Calculated properties

We ran DFT-PBEsol on wurtzite ZnO with 8.33% Be on the cation sublattice ((0001) film, biaxial strain ε = 0%, one quasi-random cation arrangement in a Zn44Be4O48 cell) (remark: not checked against measurements) and found that its a lattice parameter is 3.182 Å and its c lattice parameter is 5.140 Å.
When trisilylamine adsorbed on amorphous SiO2 with 4.1 OH per nm² (coverage 0.69 per nm², intact) is calculated with r²SCAN+rVV10 (remark: one small patch, and a learned potential made the glass; the surface is metastable, as it has a lower form), the deformation energy of the substrate is 0.03 eV, the adsorbate strain energy (distortion/interaction analysis) is 0.04 eV, the interaction energy between the deformed adsorbate and the deformed surface is -0.76 eV and the nonlocal dispersion component of E_ads is -0.48 eV.
When CCO on Ru(10-15) is calculated with rev-vdW-DF2, the shortest interfacial C–Ru bond, adsorbate C to surface Ru is 2.00 Å, the shortest interfacial O–Ru bond, adsorbate O to surface Ru is 2.13 Å, the carbon–carbon bond length in the adsorbate is 1.43 Å and the d_C–O of the adsorbed species is 1.29 Å.
We ran r²SCAN + T-matrix and Boltzmann transport on In-site Fe in zinc-blende InP (defect conc. 1E20/cm3, q = -1, 4 unpaired e⁻, excl. free-carrier scattering) (remark: this method missed its lab check on dopants that give free carriers; leaves out scattering by the defect's spin or reorientation) and found that its average phonon-defect scattering rate at 0.5 THz due to the mass difference only is 0.013 ns⁻¹, its average phonon-defect scattering rate at 1 THz due to the mass difference only is 0.26 ns⁻¹, its average phonon-defect scattering rate at 1.5 THz due to the mass difference only is 2.0 ns⁻¹, its average phonon-defect scattering rate at 2 THz due to the mass difference only is 12 ns⁻¹ and its average phonon-defect scattering rate at 3 THz due to the mass difference only is 59 ns⁻¹.